In<sub>2</sub>Ga<sub>2</sub>PAs<sub>3</sub> (space group #216) by GGA-PBEsol => formation energy -0.23 eV/atom
Ti<sub>5</sub>Al<sub>11</sub> (space group #99), uniaxial [110] strain of +3.6% by HSEsol => density of states within about 0.4 eV of the Fermi energy 0.323 states/eV per atom
W2Co (space group Cmcm) by r²SCAN => mass per unit volume 16.81 g/cm³, avg. NN distance r<sub>NN</sub> 2.613 Å, lattice parameter along the a axis 3.815 Å, lattice parameter b 11.74 Å, cell length c 3.763 Å, average nearest-neighbor distance at the 8-coordinate Co site 2.635 Å
Cd<sub>6</sub>LaSc (space group #123), biaxially strained by +1.6% in the (001) plane by r²SCAN => average volume per atom 23.2 Å³/atom
YVNi4 (space group F-43m) by rMS-RPBEl (remark: not the ground state) => formation energy -0.21 eV/atom
PdSiS (space group #29) by r²SCAN => elastic Debye temperature θ<sub>D</sub> 452.9 K
C<sub>8</sub>H<sub>10</sub>N<sub>2</sub> (space group #14) by r2SCAN+D3(BJ) => conduction-band effective mass 1.61 mₑ
Sr<sub>2</sub>IrRhZn<sub>4</sub> (space group #38) by r²SCAN => density of states within about 0.2 eV of the Fermi energy 0.482 states/eV per atom
TaSn<sub>2</sub>S<sub>2</sub>Se<sub>4</sub> (space group #8) by rVV10 (remark: without LO-TO splitting) => maximum zone-center phonon frequency (no LO-TO splitting) 346 cm⁻¹
Ru<sub>2</sub>In<sub>3</sub>Pb (space group #51) by r2SCAN+SOC => average volume per atom 21.6 Å³/atom
Cu2Al5 (space group I4/mmm), -2.25% biaxial strain in the (100) plane, other dimensions held by SevenNet-0 (machine-learned potential) => energy relative to the unstrained structure 9.021 meV atom⁻¹, avg. in-plane stress (+ = tension) -4.590 GPa
MnFe<sub>3</sub>Co<sub>3</sub>Pt (space group #99) by HSE06 (remark: not the ground state; doubtful) => average volume per atom 13.2 Å³/atom
L12 PtNi<sub>3</sub> (space group #221), uniaxial [110] strain of +3% by PET-OMat-S (machine-learned potential) => energy relative to the unstrained structure 7.095 meV atom⁻¹, uniaxial stress (tension positive) 5.820 GPa
Al2STe2 (space group Imm2) by GGA-PBEsol => transverse sound velocity v<sub>t</sub> of the polycrystalline aggregate 2.054 km s⁻¹, elastic Debye temperature θ<sub>D</sub> 221.6 K
PdPt<sub>6</sub>Ni<sub>5</sub> (space group #71) by EAM (force field) => bulk elastic modulus 224 GPa
Ru<sub>2</sub>CuAl (space group #123) by r²SCAN => average volume per atom 12.9 Å³/atom
NiAs-type aluminum monophosphide, biaxially strained by -1.5% in the (11-20) plane by PET-OMAD-S (machine-learned potential) => energy relative to the unstrained structure 3.938 meV atom⁻¹, avg. in-plane stress (+ = tension) -2.792 GPa
Ti<sub>3</sub>RuCoCu (space group #99) by PBEsol+DMFT => largest paramagnetic-state d-shell local moment at long times 0.304 μ_B, largest instantaneous d-shell moment m<sub>inst</sub> 1.651 μ_B, quasiparticle mass enhancement factor m*/m<sub>b</sub> 1.273
Sc<sub>4</sub>CdCu<sub>2</sub>Zn (space group #166), +1.5% equibiaxial strain in (0001), other strain components zero by r2SCAN+D3(BJ)-ATM => density of states within about 0.2 eV of the Fermi energy 0.720 states/eV per atom, energy relative to the unstrained structure 5.442 meV atom⁻¹, avg. in-plane stress (+ = tension) 3.047 GPa
CrPt<sub>5</sub>As (space group #123) by PET-OMat-S (machine-learned potential) => minimum optical phonon frequency ω<sub>min</sub> at the Γ point (imaginary modes negative) 64.29 cm⁻¹
Ga<sub>5</sub>AlN<sub>2</sub>P<sub>4</sub> (space group #156) by PET-MAD-S 1.6 (machine-learned potential) => minimum optical phonon frequency ω<sub>min</sub> at the Γ point (imaginary modes negative) 54.67 cm⁻¹
Fe3Al2 (space group Fdd2), -1.6% biaxial strain in the (010) plane by r²SCAN (remark: doubtful: the average over energy may be far from the value at the Fermi level itself, and can even change the other way) => density of states within about 0.2 eV of the Fermi energy 0.527 states/eV per atom
Fe<sub>2</sub>AgGa<sub>3</sub> (space group #123), ferromagnetic (100) planes stacked antiferromagnetically by GGA-PBEsol => average volume per atom 13.1 Å³/atom
Zr<sub>2</sub>CrAg (space group #123) by GGA-PBEsol => density of states within about 0.2 eV of the Fermi energy 1.034 states/eV per atom, mean magnitude of the group velocity on the Fermi surface 3.037 10⁵ m/s